Calculations on an O atom (bonded to 3 In and 1 Zn; 2.80 Å from the defect) at an O vacancy holding two H (charge +2; as one H on metal and a hydroxyl; the missing O was bonded to 3 In and 1 Ga; nearest metals In at 2.1 Å, In at 2.2 Å, Ga at 2.3 Å, In at 2.4 Å and Ga at 3.4 Å) in amorphous InGaZnO4 with DFT-r2SCAN (remark: not checked against measurements; a learned potential made the glass; without the cell's charged background, about 0.2 eV higher per unit of positive charge; with the core hole its sign may differ) yield an O 1s binding energy shift in the initial-state approximation, relative to the O mean in the pristine film of 0.43 eV and an O 1s binding energy shift in the initial-state approximation, relative to the same atom without the defect of 0.30 eV.